DFT results

| Compound | Space group | Functional | Result |
|---|---|---|---|
| α-Sb<sub>2</sub>Te<sub>3</sub> | - | DFT-r2SCAN | elastic tensor component C<sub>33</sub> 18.7 GPa; elastic tensor component C<sub>44</sub> 10.3 GPa; elastic tensor component C<sub>66</sub> 25.7 GPa |
| Si<sub>2</sub>Zr | Cmcm, No. 63 | DFT-r2SCAN | E<sub>coh</sub> 5.66 eV atom⁻¹ |